| formula | space group | system | method | remark | result |
|---|---|---|---|---|---|
| BaLa2FeO6 | R-3 | - | rSCAN | doubtful: it includes the strain energy of another functional's geometry | formation enthalpy -2.79 eV per atom |
| Ga₂Cr₂Y | I4/mmm, #139 | - | GGA-PBEsol | - | formation enthalpy -0.16 eV per atom |
| B1 americium monophosphide | - | - | HSE | - | net magnetic moment μ 3.00 μB/atom |
| Sn₃Pb₄S₆Se | Cm, #8 | -2% axial strain in the [010] direction | GGA-PBEsol | - | average volume per atom 24.9 Å³ per atom |
| Ge₂S₃H₂ | R3̄, #148 | biaxial ε_∥ = +0.75%, (0001) plane | MN12-SX | - | theoretical smallest valence-to-conduction band gap at the same k-point 3.319 eV |
| N | C2/c | - | r2SCAN+D3(BJ) | doubtful | hole eff. mass (directional harmonic avg.) 4.510 m₀ |
| Ga₃Au₄MgCa₂ | P4̄m2, #115 | - | rMS-RPBEl | doubtful: it includes the strain energy of another functional's geometry | formation enthalpy -0.64 eV per atom |
| TlNiTe | C2/m, #12 | - | HSE | without LO-TO splitting | ω_max(Γ) 246 1/cm |